Compound; Theory; Remark; Result
cubic Ag (100)/cubic LiF (100) Schottky contact; r2SCAN+rVV10 with HSE06 band edges; this method failed a lab check: a barrier's change between two metals on one substrate; "electron barrier 5.67 eV; hole barrier 6.18 eV"
tetragonal AgGaSe2 (110) covered by monoclinic La2Si2O7 (001); r2SCAN+rVV10 with HSE06 band edges; -; "valence offset (film less substrate) -2.67 eV; conduction offset (film less substrate) 2.89 eV"
hexagonal MoS2 (0001) on top of 6H SiC (0001)B; r2SCAN+rVV10; -; "work of separation 0.707 J/m²; shortest distance across 2.27 Å; interface dipole -0.181 eV"
In0.5Ga0.5Sb/In0.875Ga0.125As0.375Sb0.625 heterojunction, pseudomorphic on In0.25Al0.75Sb(001); HSE06 + spin-orbit coupling; a layer has next to no gap; "hole barrier from the first layer into the second 0.142 eV; calculated first layer's gap 0.271 eV"